crystal, space group, case, method, remark, result
ruthenium, #194, "freestanding 1.07 nm (0001) film, slab of 5 atomic layers, ordered Cl adlayer (7.9 atoms/nm²) on the top surface", RPBE on rescaled r2SCAN geometries, -, electronic density of states D(EF) per atom of the conducting material 1.19 states/(eV atom)
cobalt, #194, "randomly distributed O interstitials, concentration of 6.2 per 100 lattice sites, magnetic moments initialized parallel", PBEsol, -, DOS at EF 0.88 states/(eV atom)
NiAl, Pm-3m, "free-standing 0.74 nm thick (111) film, 9 atomic layers, both faces Al-terminated, with 7.1 H atoms/nm² adsorbed in an ordered layer on the top face", r2SCAN, -, electronic density of states D(EF) per atom of the conducting material 0.345 states/(eV atom)
rhodium aluminide, #221, "freestanding 2.95 nm (110) film, 14 monolayers", PBEsol + non-self-consistent spin-orbit coupling on rescaled r2SCAN geometries, -, DOS at EF 0.263 states/(eV atom)
silver, #225, "free-standing [110] NW (diameter 2.04 nm), 55 atoms per unit cell", RPBE on rescaled r2SCAN geometries, -, DOS at EF 0.316 states/(eV atom)
ruthenium aluminide, #221, "aluminum atoms randomly occupying ruthenium lattice sites, concentration 6% on the ruthenium sublattice, 2.8 per 100 sites overall", r2SCAN on PBEsol geometries, -, DOS at EF 0.67 states/(eV atom)
Re2Al, I4/mmm, "randomly placed Al atoms on Re sites, 6.2 per 100 lattice sites, or 9% of the Re sites", PBEsol, -, DOS at EF 0.47 states/(eV atom)
molybdenum, #229, "freestanding 1.12 nm (110) film, slab of 5 atomic layers, ordered F adlayer (7.1 atoms/nm²) on the top surface", r2SCAN, -, electronic density of states D(EF) per atom of the conducting material 0.651 states/(eV atom)
tantalum, #229, "freestanding 1.87 nm (110) film, 8 monolayers", r2SCAN, -, DOS at EF 1.22 states/(eV atom)
titanium aluminide, #123, "titanium atoms randomly occupying aluminum lattice sites, concentration 24% on the aluminum sublattice, 11.8 per 100 sites overall", LDA on PBEsol geometries, -, DOS at EF 1.0 states/(eV atom)
PtAl, P213, "free-standing 1.71 nm thick (100) film, 14 atomic layers, both faces Al/Pt-terminated and cut 0.92 Å above the next Al/Pt layer", PBEsol on rescaled r2SCAN geometries, -, DOS at EF 0.167 states/(eV atom)
titanium disilicide, #70, "freestanding 1.07 nm (001) film, 5-atomic-layer slab with an ordered overlayer of 5.1 H atoms per nm² adsorbed on its upper surface, axes chosen so that a < b < c", PBEsol on rescaled r2SCAN geometries, -, electronic density of states D(EF) per atom of the conducting material 0.425 states/(eV atom)
Cu3Al, #59, "copper atoms randomly occupying aluminum lattice sites, concentration 25% on the aluminum sublattice, 6.2 per 100 sites overall", LDA on PBEsol geometries, -, DOS at EF 0.30 states/(eV atom)
iridium, #225, "silicon atoms randomly occupying iridium lattice sites, 5.8 for every 100 atomic sites of the perfect crystal", LDA on PBEsol geometries, -, DOS at EF 0.87 states/(eV atom)
platinum silicide, #62, "free-standing [100] NW (diameter 0.45 nm), 6-atom Pt3Si3 repeat unit", RPBE on rescaled r2SCAN geometries, partly reconstructed from the ideal cut, "electronic DOS per atom at the Fermi energy (smearing applied, Fermi energy in the bandgap) 0.0020 states/(eV atom)"
osmium, #194, "free-standing [0001] NW (diameter 0.73 nm), 13 atoms per unit cell", PBEsol on rescaled r2SCAN geometries, functionals differ widely on its moments, DOS at EF 1.78 states/(eV atom)
amorphous Ta54C36N10, -, melt-quenched, PBEsol, some light atoms bonded to each other; one sample is partly crystalline; a learned potential made the glass, density of states at the Fermi energy N(EF) 0.36 states/(eV atom)
scandium monosilicide, #63, "scandium atoms randomly occupying silicon lattice sites, concentration 12% on the silicon sublattice, 6.2 per 100 sites overall", r2SCAN on PBEsol geometries, -, DOS at EF 0.61 states/(eV atom)
amorphous Rh80O20, -, melt-quenched, r2SCAN on PBEsol geometries, a learned potential made the glass, density of states at the Fermi energy N(EF) 1.2 states/(eV atom)
aluminum, #225, "freestanding 0.42 nm (110) film, 3 monolayers", RPBE on rescaled r2SCAN geometries, -, DOS at EF 0.456 states/(eV atom)
Al6Re, Cmcm, "randomly placed Re atoms on Al sites, 6.1 per 100 lattice sites, or 7% of the Al sites", PBEsol, the perfect host distorts too; many defects may have changed form on relaxing, DOS at EF 0.32 states/(eV atom)
copper dialuminide, #140, "freestanding 2.26 nm (110) film, 21 atomic layers, symmetric Al termination, as-cut d12 = 1.35 Å to the subsurface Al layer", PBEsol on rescaled r2SCAN geometries, -, DOS at EF 0.392 states/(eV atom)
Ni2Al3, #164, "randomly distributed Al vacancies, concentration 20% on the aluminum sublattice, 12.0 per 100 sites overall", LDA on PBEsol geometries, "the lattice partly rebuilt itself on relaxing; a cell changed shape, which a film might not allow", DOS at EF 0.41 states/(eV atom)
ZrN, Fm-3m, "free-standing 0.78 nm diameter [100] nanowire, 18 atoms per repeat, as Zr9N9", PBEsol + non-self-consistent spin-orbit coupling on rescaled r2SCAN geometries, -, DOS at EF 0.387 states/(eV atom)